Calculated properties

We ran finite-field PBEsol on those unreacted O-H bonds that were held in place (4 per cell) around the step O-H* + SiHCl3 → O-SiHCl2* + HCl on amorphous SiO2 surface carrying 4.1 × 10¹⁴ OH/cm² (cell area 1.5 nm²) (remark: not checked against measurements; one small patch, and a learned potential made the glass; the product may have lower forms; each bond is taken as a local mode) and found that its summed IR stretch intensity (after the step, E ⊥ surface) is 37 km/mol.
When those unreacted N-H bonds that were held in place (4 per cell) around the step N-H* + Hf(NEtMe)4 → N-Hf(NEtMe)3* + HNEtMe on Si(100)-(2×1) surface made up of H–Si–Si–NH2 dimers with all NH2 groups on one side of the row (cell area 1.2 nm²) is calculated with finite-field PBEsol (remark: not checked against measurements; each bond is taken as a local mode), the total infrared stretching intensity before the reaction step, polarised perpendicular to the surface is 8 km/mol.
When those unreacted N-H bonds that were held in place (22 per cell) around the step N-H* + SiH3(NiPr2) → N-SiH3* + HNiPr2 on (0001) face of beta-Si3N4 carrying 6.0 NH2 sites and 6.0 NH sites per nm² (cell area 1.5 nm²) is calculated with finite-field PBEsol (remark: not checked against measurements; the product may have lower forms; each bond is taken as a local mode), the summed IR stretch intensity (after the step, E ⊥ surface) is 206 km/mol.
When those unreacted N-H bonds that were held in place (3 per cell) around the step N-H* + N-Hf(NH2)3* → (N)2Hf(NH2)2* + NH3 (earlier: HfCl4 binds at N-H and loses Cl as HCl, then NH3 replaces the grafted group's Cl with NH2, releasing HCl (three times)) on AlN(10-10) passivated with one NH2 group on every outermost Al and one H atom on every outermost N (cell area 0.9 nm²) is calculated with finite-field PBEsol (remark: not checked against measurements; another conformer than in r2SCAN+rVV10; the product may have lower forms; each bond is taken as a local mode), the summed IR stretch intensity (after the step, E ⊥ surface) is 50 km/mol.